Task: estimate the r2SCAN result for an In atom (bonded to 5 O; 3.09 Å from the defect) at interstitial H (charge -1; as H on metal; nearest metals Zn at 1.6 Å, Zn at 2.6 Å, Ga at 2.7 Å, Zn at 3.1 Å and In at 3.1 Å) in amorphous InGaZnO4 of low density (5.24 g/cm³) (remark: such values missed their lab check, which had only other elements; a learned potential made the glass; usually not the lowest form at this charge).
Answer: C_Q (e²qQ/h) of ¹¹⁵In 165 MHz and quadrupole asymmetry parameter η 0.75